Calculated properties

HSE06-D3(BJ) on r2SCAN+rVV10 geometries predicts that one N atom on free-standing monolayer h-BN with a four-atom hole (one N and its three neighbours) (at its landing site) (remark: bonds of the sheet break open) has a total magnetic moment μ_tot (spin contribution) of 1 Bohr magnetons and a calculated Γ-point energy gap E_g in a supercell with 68 sheet atoms of 0.95 eV. HSE06 gives Zn_Si defect near the interface between amorphous SiO2 and the amorphous InGaZnO4 beneath it (2.3 Å from interface 1 in a-SiO2, coordinated by 4 O) (remark: one site in one model) a total spin magnetisation in charge state +2 of 2 Bohr magnetons, a shortest bond length of the Zn atom, to O, charge state +2 of 1.729 Å, an intrinsic atomic orbital charge, Zn atom, q = +2 of 1.51 e and a largest atomic Hirshfeld spin population, on O, charge state +2 of 0.97 Bohr magnetons.